DFT results

Cu(001) on Zr-ended SrZrO3(010) (orthorhombic perovskite structure); r2SCAN+rVV10 with HSE06 band edges; electron barrier 1.81 eV
Pt (110) contact on TlCl (110), coincidence cell 2; r2SCAN+rVV10 with HSE06 band edges (remark: this method failed a lab check: a barrier's change between two metals on one substrate); electron barrier 0.824 eV; hole barrier 1.44 eV
Au (100) contact on Ga2Se3 (010); r2SCAN+rVV10 with HSE06 band edges (remark: this method failed a lab check: a barrier's change between two metals on one substrate); electron barrier 1.12 eV; hole barrier 0.941 eV
monolayer phosphorene on Ir(111); r2SCAN+rVV10 with HSE06 band edges (remark: the sheet didn't stay whole; this method failed a lab check: a barrier's change between two contacts, against spectra); electron barrier 0.372 eV; hole barrier 1.14 eV
Ho (10-10) contact on BeTe (110); r2SCAN+rVV10 with HSE06 band edges (remark: this method failed a lab check: a barrier's change between two metals on one substrate; 4f levels left out); electron barrier 0.934 eV; hole barrier 1.45 eV
Pnnm Pd2B(110) on P63mc CdSe(10-10); r2SCAN+rVV10 with HSE06 band edges (remark: this method failed a lab check: a barrier's change between two metals on one substrate); electron barrier 0.362 eV; hole barrier 1.10 eV
Ru2Si on ZnS(110); r2SCAN with HSE06 band edges (remark: this method failed a lab check: a barrier's change between two contacts on one III–V crystal; this method failed a lab check: a barrier's change between two nitrides or other such compounds on Si or Ge); electron barrier 1.47 eV; hole barrier 1.89 eV
Tc (0001) contact on K2PtS2 (011); r2SCAN+rVV10 with HSE06 band edges (remark: this method failed a lab check: a barrier's change between two metals on one substrate); electron barrier 0.421 eV; hole barrier 1.98 eV
1L phosphorene on an Ag (111) electrode; r2SCAN+rVV10 with HSE06 band edges (remark: this method failed a lab check: a barrier's change between two contacts, against spectra); electron barrier 0.445 eV; hole barrier 1.07 eV
YAs contact on InGaP2 (001); r2SCAN with HSE06 band edges (remark: this method failed a lab check: a barrier's change between two contacts on one III–V crystal; this method failed a lab check: a barrier's change between two nitrides or other such compounds on Si or Ge); electron barrier 0.102 eV; hole barrier 1.63 eV
Hf (0001)–LiYF4 (101) (scheelite type) interface; r2SCAN+rVV10 with HSE06 band edges; electron barrier 3.16 eV
TaAs (101) contact on YVO4 (100); r2SCAN+rVV10 with HSE06 band edges (remark: this method failed a lab check: a barrier's change between two metals on one substrate); electron barrier 0.370 eV; hole barrier 4.08 eV